With r²SCAN, we obtain for the point defect S_{F} in RhFrF6 [R-3] (1/18 substitution) a lattice parameter c of 8.151 angstrom, an average distance from the dopant site to its nearest neighbor of 2.147 angstrom and a ΔV/V (per-atom volumes) of 3.655 %.
With GGA-PBEsol, we obtain for Hg4Si3GeS4 [Cm] (remark: doubtful) a lattice parameter c of 7.322 angstrom.